Calculated properties

Q: What does rev-vdW-DF2 give for SiSe (Cmc21)?
A: The Hill shear modulus is 19.15 GPa, the Hill-averaged Young's modulus is 46.66 GPa and the ν$_H$ is 0.218.

Task: estimate the SevenNet-l3i5 (machine-learned potential) result for tetragonal copper zinc oxide (CuZnO$_2$) (I4$_1$/amd, #141).
Answer: Hill shear modulus 39.52 GPa, Hill-averaged Young's modulus 110.1 GPa, elastic tensor component C$_{11}$ 221.3 GPa, elastic tensor component C$_{12}$ 146.5 GPa, elastic tensor component C$_{13}$ 163.4 GPa and elastic tensor component C$_{33}$ 173.0 GPa

Q: What does PET-OMat-S (machine-learned potential) give for Ca2In3Cu2 (C2/m)?
A: The Hill shear modulus is 21.17 GPa, the Hill-averaged Young's modulus is 55.42 GPa, the ν$_H$ is 0.309, the polycrystalline P-wave velocity is 3.672 km s⁻¹, the S-wave velocity of the polycrystalline material is 1.930 km s⁻¹ and the Debye temperature derived from elastic moduli is 225.8 K.

Q: What does PET-OMat-S (machine-learned potential) give for cubic indium manganese nickel selenide (InMn$_4$NiSe$_8$) (F-43m, #216)?
A: The Hill shear modulus is 20.92 GPa, the Hill-averaged Young's modulus is 56.04 GPa, the elastic tensor component C$_{11}$ is 78.53 GPa, the elastic tensor component C$_{12}$ is 47.92 GPa, the elastic tensor component C$_{44}$ is 25.80 GPa and the ν$_H$ is 0.339.

Q: What does PET-OMat-S (machine-learned potential) give for monoclinic Pd$_5$In intermetallic (C2/m, #12)?
A: The Hill shear modulus is 44.25 GPa, the Hill-averaged Young's modulus is 120.7 GPa, the ν$_H$ is 0.364, the polycrystalline P-wave velocity is 4.303 km s⁻¹, the S-wave velocity of the polycrystalline material is 1.991 km s⁻¹ and the Debye temperature derived from elastic moduli is 264.8 K.

Q: What does SevenNet-l3i5 (machine-learned potential) give for tetragonal uranium chromium carbide (UCr$_4$C$_4$) (I4/m, #87)?
A: The Hill shear modulus is 61.78 GPa, the Hill-averaged Young's modulus is 166.0 GPa, the elastic tensor component C$_{11}$ is 241.0 GPa, the elastic tensor component C$_{12}$ is 100.8 GPa, the elastic tensor component C$_{13}$ is 163.0 GPa and the elastic tensor component C$_{33}$ is 307.8 GPa.

Q: What does optPBE-vdW give for monoclinic nickel chloride (NiCl$_2$) (P2$_1$/c, #14)?
A: The Hill shear modulus is 9.83 GPa, the Hill-averaged Young's modulus is 25.74 GPa and the ν$_H$ is 0.309.

Q: What does MACE-MPA-0 (machine-learned potential) give for Be4RuGe (F-43m)?
A: The Hill shear modulus is 111.0 GPa, the Hill-averaged Young's modulus is 296.5 GPa, the elastic tensor component C$_{11}$ is 470.3 GPa, the elastic tensor component C$_{12}$ is 215.7 GPa, the elastic tensor component C$_{44}$ is 101.3 GPa and the ν$_H$ is 0.336.

Task: estimate the SevenNet-l3i5 (machine-learned potential) result for monoclinic Pb$_4$SbBr$_5$ (C2/m, #12).
Answer: Hill shear modulus 4.05 GPa, Hill-averaged Young's modulus 10.63 GPa, ν$_H$ 0.312, polycrystalline P-wave velocity 1.639 km s⁻¹, S-wave velocity of the polycrystalline material 0.857 km s⁻¹ and Debye temperature derived from elastic moduli 83.03 K

Task: estimate the SevenNet-l3i5 (machine-learned potential) result for tetragonal Na$_2$TlSbO$_4$ (I-42m, #121) (remark: doubtful: the cell is unstable against strain in DFT).
Answer: Hill shear modulus 12.19 GPa, Hill-averaged Young's modulus 32.61 GPa, elastic tensor component C$_{11}$ 72.97 GPa, elastic tensor component C$_{12}$ 29.42 GPa, elastic tensor component C$_{13}$ 29.96 GPa and elastic tensor component C$_{33}$ 27.87 GPa

Task: estimate the PET-OMAD-S (machine-learned potential) result for Ti8PdAuZn2 (I4/mmm).
Answer: Hill shear modulus 39.16 GPa, Hill-averaged Young's modulus 106.0 GPa, elastic tensor component C$_{11}$ 159.1 GPa, elastic tensor component C$_{12}$ 83.83 GPa, elastic tensor component C$_{13}$ 117.5 GPa and elastic tensor component C$_{33}$ 135.8 GPa

Q: What does SevenNet-l3i5 (machine-learned potential) give for Sr4SiGe3 (Cm)?
A: The Hill shear modulus is 21.49 GPa, the Hill-averaged Young's modulus is 53.62 GPa, the ν$_H$ is 0.248, the polycrystalline P-wave velocity is 3.879 km s⁻¹, the S-wave velocity of the polycrystalline material is 2.247 km s⁻¹ and the Debye temperature derived from elastic moduli is 241.4 K.